First-principles data

We ran DFT-r2SCAN on dicesium trisulfide (Cs₂S₃) (No. 36) and found that its calculated minimum direct energy gap is 1.736 eV.
We ran DFT (LDA) on zinc(II) oxide (ZnO) (under uniaxial strain of -0.8% in the [11̄00] direction) and found that its calculated minimum direct energy gap is 0.656 eV. When unstrained ZnO (P63mc) is measured, the band gap is 3.2 eV (300 K).